When a pair of neutral Pt atoms in vacuum (head-on approach along the lowest potential curve found, at the stated c.m. energy) is calculated with scalar-relativistic CCSD(T) (remark: not checked against measurements; lacks spin-orbit coupling, which matters here), the distance of closest approach at 1 eV is 1.889 Å, the distance of closest approach at 3 eV is 1.828 Å, the distance of closest approach at 10 eV is 1.688 Å, the distance of closest approach at 30 eV is 1.500 Å and the distance of closest approach at 100 eV is 1.254 Å.
We ran scalar-relativistic MP2 on the Na–Nb pair (neutral atoms, isolated) (head-on approach along the lowest potential curve found, at the stated c.m. energy) (remark: not checked against measurements) and found that its distance of closest approach at 30 eV is 1.261 Å, its distance of closest approach at 100 eV is 0.948 Å, its distance of closest approach at 300 eV is 0.697 Å, its distance of closest approach at 1000 eV is 0.4866 Å and its distance of closest approach at 3000 eV is 0.3177 Å.
We ran scalar-relativistic MP2 on an isolated pair of neutral Kr atoms (lowest electronic state found, head-on collision, by centre-of-mass energy) (remark: the same calculation in r2SCAN missed its lab check on noble gases' repulsion below 80 eV) and found that its distance of closest approach at 1 eV is 2.665 Å, its distance of closest approach at 3 eV is 2.336 Å, its distance of closest approach at 10 eV is 1.947 Å, its distance of closest approach at 30 eV is 1.567 Å, its distance of closest approach at 100 eV is 1.170 Å and its distance of closest approach at 300 eV is 0.875 Å.
When the Ni–Sr pair (neutral atoms, isolated) (head-on approach along the lowest potential curve found, at the stated c.m. energy) is calculated with scalar-relativistic ωB97M-V (remark: not checked against measurements), the distance of closest approach at 1000 eV is 0.593 Å and the distance of closest approach at 3000 eV is 0.4121 Å.
We ran scalar-relativistic ωB97M-V on the He–Sc pair (neutral atoms, isolated) (head-on approach along the lowest potential curve found, at the stated c.m. energy) (remark: not checked against measurements) and found that its distance of closest approach at 1000 eV is 0.2064 Å and its distance of closest approach at 3000 eV is 0.1055 Å.
When the H–N pair (neutral atoms, isolated) (head-on approach along the lowest potential curve found, at the stated c.m. energy) is calculated with scalar-relativistic r2SCAN (remark: not checked against measurements), the distance of closest approach at 1000 eV is 0.0700 Å.
We ran scalar-relativistic LDA on a pair of neutral K atoms in vacuum (head-on approach along the lowest potential curve found, at the stated c.m. energy) (remark: not checked against measurements) and found that its distance of closest approach at 1 eV is 2.316 Å, its distance of closest approach at 3 eV is 2.015 Å, its distance of closest approach at 10 eV is 1.671 Å, its distance of closest approach at 30 eV is 1.343 Å, its distance of closest approach at 100 eV is 0.980 Å and its distance of closest approach at 300 eV is 0.724 Å.
We ran scalar-relativistic LDA on the Ti–Cs pair (neutral atoms, isolated) (head-on approach along the lowest potential curve found, at the stated c.m. energy) (remark: not checked against measurements) and found that its distance of closest approach at 1000 eV is 0.613 Å and its distance of closest approach at 3000 eV is 0.4311 Å.